Calculated properties

low-cristobalite SiO2(101) carrying 4.9 single (Q³) SiOH groups per 100 Å², reaction O-La(C5H5)2* + H2O → O-La(C5H5)(OH)* + CpH (co-reactant's ligand exchange; following O-H* + LaCp3 → O-La(C5H5)2* + CpH; the grafted La is bonded to two O and two OH of the surface), 1.63 nm² supercell by transition-state theory on rev-vdW-DF2//r²SCAN+rVV10 (remark: r2SCAN+rVV10 missed its lab check on barriers; a lower path may exist) => log10 of the reaction rate per free site (s⁻¹) from the gas phase at 1 Torr and 100 °C 1.6, log10 of the reaction rate per free site (s⁻¹) from the gas phase at 1 Torr and 200 °C 1.9, log10 of the reaction rate per free site (s⁻¹) from the gas phase at 1 Torr and 300 °C 2.1, log10 of the reaction rate per free site (s⁻¹) from the gas phase at 1 Torr and 400 °C 2.3, log10 surface reaction rate constant (s⁻¹, from the adsorbed state, 100 °C) 2.9, log10 surface reaction rate constant (s⁻¹, from the adsorbed state, 200 °C) 5.2